DFT results

When HCl-covered GaN(10-10) (3.0 HCl/nm², initially bare) (0.99 nm² cell) is calculated with r2SCAN+rVV10, the pre-modification mean Bader charge of surface Ga that becomes bonded to 1 added Cl is 1.55 e, the ⟨q_Bader⟩ after modification, surface Ga coordinated by 1 added Cl is 1.68 e, the average backbond length to N before the modification for surface Ga bound to 1 of the added Cl (intact backbonds only) is 1.867 Å and the mean bond distance from surface Ga carrying 1 added Cl to its back-bonded N neighbors, intact bonds, after modification is 1.940 Å.

When the surface obtained from bare a-HfO2 by exchanging 0.8 O per nm² for 2 Br apiece (1.20 nm² cell) is calculated with r2SCAN+rVV10 (remark: one patch of a glass that a learned potential made), the pre-modification mean Bader charge of surface Hf that becomes bonded to 1 added Br is 2.68 e, the ⟨q_Bader⟩ after modification, surface Hf coordinated by 1 added Br is 2.66 e, the average backbond length to O before the modification for surface Hf bound to 1 of the added Br (intact backbonds only) is 2.149 Å and the mean bond distance from surface Hf carrying 1 added Br to its back-bonded O neighbors, intact bonds, after modification is 2.116 Å.

When initially bare Al(110), after adsorbing 8.9 Cl per nm² (0.90 nm² cell) is calculated with r2SCAN+rVV10 (remark: a rebuilt layer, which a real surface needn't reach), the average Bader atomic charge before the modification, for lifted surface Al bonded to 3 of the added Cl is -0.07 e.

When hydroxylated α-quartz SiO2(0001) with 9.7 geminal silanols per nm², after adsorption of 1.4 HF per nm² (1.44 nm² cell) is calculated with r2SCAN+rVV10, the pre-modification mean Bader charge of surface Si that becomes bonded to 1 added F is 3.35 e, the ⟨q_Bader⟩ after modification, surface Si coordinated by 1 added F is 3.36 e, the average backbond length to O before the modification for surface Si bound to 1 of the added F (intact backbonds only) is 1.620 Å and the mean bond distance from surface Si carrying 1 added F to its back-bonded O neighbors, intact bonds, after modification is 1.609 Å.

When initially bare MgO(100), after replacing 11.4 O per nm² by 2 F each (1.41 nm² cell) is calculated with r2SCAN+rVV10 (remark: a rebuilt layer, which a real surface needn't reach; the slab may be too thin), the pre-modification mean Bader charge of surface Mg that becomes bonded to 2 added F is 1.74 e, the ⟨q_Bader⟩ after modification, surface Mg coordinated by 2 added F is 1.75 e, the average backbond length to O before the modification for surface Mg bound to 2 of the added F (intact backbonds only) is 2.103 Å and the mean bond distance from surface Mg carrying 2 added F to its back-bonded O neighbors, intact bonds, after modification is 2.087 Å.

We ran r2SCAN+rVV10 on InP(110) + 12.2 H/nm² (adsorbed on the bare surface) (1.47 nm² cell) (remark: a rebuilt layer, which a real surface needn't reach) and found that its pre-modification mean Bader charge of surface P that becomes bonded to 1 added H is -0.85 e, its ⟨q_Bader⟩ after modification, surface P coordinated by 1 added H is -0.17 e, its average backbond length to In before the modification for surface P bound to 1 of the added H (intact backbonds only) is 2.533 Å and its mean bond distance from surface P carrying 1 added H to its back-bonded In neighbors, intact bonds, after modification is 2.565 Å.

When the originally bare (0001) face of alpha-Al2O3 after uptake of 15.3 HF molecules per square nanometer (1.37 nm² cell) is calculated with r2SCAN+rVV10 (remark: a rebuilt layer, which a real surface needn't reach), the average Bader atomic charge before the modification, for lifted surface O bonded to 1 of the added H is -1.71 e, the ⟨q_Bader⟩ after modification, lifted surface O bonded to 1 added H is -1.48 e, the avg. O–Al backbond length, pre-modification (only bonds left intact, raised surface O with 1 added H attached) is 1.742 Å and the mean interatomic distance r(O–Al) in the modified structure for intact back bonds of outward-displaced surface O coordinated by 1 added H is 1.824 Å.

When OH-covered bixbyite-type In2O3(111) with 3.4 nm⁻² bridge-bonded OH, after one-for-one Cl-for-OH exchange of 3.4 OH nm⁻² (1.78 nm² cell) is calculated with r2SCAN+rVV10, the pre-modification mean Bader charge of surface In that becomes bonded to 1 added Cl is 1.95 e, the ⟨q_Bader⟩ after modification, surface In coordinated by 1 added Cl is 1.93 e, the average backbond length to O before the modification for surface In bound to 1 of the added Cl (intact backbonds only) is 2.200 Å and the mean bond distance from surface In carrying 1 added Cl to its back-bonded O neighbors, intact bonds, after modification is 2.187 Å.

We ran r2SCAN+rVV10 on the surface of amorphous InGaZnO4, initially clean, with HBr adsorbed at an areal density of 3.4 nm⁻² (1.16 nm² cell) (remark: a rebuilt layer, which a real surface needn't reach; one patch of a glass that a learned potential made) and found that its pre-modification mean Bader charge of surface O that becomes bonded to 1 added H is -1.24 e, its ⟨q_Bader⟩ after modification, surface O coordinated by 1 added H is -1.26 e, its mean length of the intact back bonds to Ga, In, Zn before the modification (surface O bonded to 1 H of the added atoms) is 1.891 Å and its mean length of the intact back bonds to Ga, In, Zn after the modification (surface O bonded to 1 H of the added atoms) is 1.993 Å.

We ran r2SCAN+rVV10 on N-covered Cu(111) at a coverage of 9.1 N atoms/nm², starting from the clean surface (0.66 nm² cell) (remark: a rebuilt layer, which a real surface needn't reach) and found that its average Bader atomic charge before the modification, for lifted surface Cu bonded to 2 of the added N is -0.03 e, its ⟨q_Bader⟩ after modification, lifted surface Cu bonded to 2 added N is 0.58 e, its bond length d_avg before modification (unbroken backbonds to Cu neighbors, lifted surface Cu coordinated to 2 added N) is 2.517 Å and its Cu–Cu distance following modification, averaged over the intact back bonds of a lifted surface Cu carrying 2 added N is 2.475 Å.

When originally bare cubic-phase TaN(100) in which 1.3 N per nm² were replaced by 3 F apiece (0.77 nm² cell) is calculated with r2SCAN+rVV10 (remark: r2SCAN+rVV10's magnetism here may be an artefact; the starting surface has a lower form), the pre-modification mean Bader charge of surface Ta that becomes bonded to 1 added F is 1.90 e, the ⟨q_Bader⟩ after modification, surface Ta coordinated by 1 added F is 2.01 e, the average backbond length to N before the modification for surface Ta bound to 1 of the added F (intact backbonds only) is 2.184 Å and the mean bond distance from surface Ta carrying 1 added F to its back-bonded N neighbors, intact bonds, after modification is 2.201 Å.

When fluorinated wurtzite ZnO(0001), with 5.6 bridging F per nm², after adsorbing 5.5 HF per nm² (1.08 nm² cell) is calculated with r2SCAN+rVV10 (remark: a rebuilt layer, which a real surface needn't reach; the polar slab has an unscreened field), the pre-modification mean Bader charge of surface Zn that becomes bonded to 1 added F is 1.37 e, the ⟨q_Bader⟩ after modification, surface Zn coordinated by 1 added F is 1.40 e, the mean back-bond length before the modification step for surface zinc that takes up 1 added F (only bonds to fluorine and oxygen that remain intact) is 2.061 Å and the mean back-bond length after the modification step for surface zinc bearing 1 added F (intact bonds to fluorine and oxygen only) is 2.128 Å.

When Si(100)(2×1)-Cl (one Cl atop each dimer atom) with 1.7 F per nm² substituted for Cl (1.18 nm² cell) is calculated with r2SCAN+rVV10, the pre-modification mean Bader charge of surface Si that becomes bonded to 1 added F is 0.74 e, the ⟨q_Bader⟩ after modification, surface Si coordinated by 1 added F is 0.90 e, the average backbond length to Si before the modification for surface Si bound to 1 of the added F (intact backbonds only) is 2.377 Å and the ⟨d(Si–Si)⟩ of the intact back bonds after modification for surface Si bonded to 1 of the added F atoms is 2.376 Å.

When Cl-passivated Si0.5Ge0.5(100)-2×1 (1 Cl/dimer atom) at an added O coverage of 1.6 atoms nm⁻² (1.23 nm² cell) is calculated with r2SCAN+rVV10 (remark: a rebuilt layer, which a real surface needn't reach; one random arrangement of the alloy), the pre-modification mean Bader charge of surface Si that becomes bonded to 1 added O is 0.11 e, the ⟨q_Bader⟩ after modification, surface Si coordinated by 1 added O is 1.03 e, the mean bond distance ⟨r⟩ before surface treatment for the surviving backbonds to Ge and Si of a surface Si atom to which the treatment attaches 1 O is 2.386 Å and the mean bond distance ⟨r⟩ after surface treatment for the surviving backbonds to Ge and Si of a surface Si atom with 1 newly attached O is 2.374 Å.

We ran r2SCAN+rVV10 on initially clean rutile TiO2(110) with 1.7 O atoms per nm² each replaced by 2 Cl atoms (1.15 nm² cell) (remark: a rebuilt layer, which a real surface needn't reach; sensitive to the slab's thickness) and found that its pre-modification mean Bader charge of surface Ti that becomes bonded to 1 added Cl is 2.33 e, its ⟨q_Bader⟩ after modification, surface Ti coordinated by 1 added Cl is 2.30 e, its average backbond length to O before the modification for surface Ti bound to 1 of the added Cl (intact backbonds only) is 1.979 Å and its mean bond distance from surface Ti carrying 1 added Cl to its back-bonded O neighbors, intact bonds, after modification is 1.959 Å.

When H/β-Ga2O3(010) (reconstructed, no other adsorbates, H coverage 20.4 nm⁻²) (1.37 nm² cell) is calculated with r2SCAN+rVV10 (remark: a rebuilt layer, which a real surface needn't reach), the pre-modification mean Bader charge of surface Ga that becomes bonded to 1 added H is 1.94 e, the ⟨q_Bader⟩ after modification, surface Ga coordinated by 1 added H is 1.70 e, the average backbond length to O before the modification for surface Ga bound to 1 of the added H (intact backbonds only) is 1.960 Å and the mean bond distance from surface Ga carrying 1 added H to its back-bonded O neighbors, intact bonds, after modification is 1.913 Å.